Calculated properties

At the OFR2 level, cubic Pt7Cr (space group No. 225) shows a computed E_gap of 0.00 eV.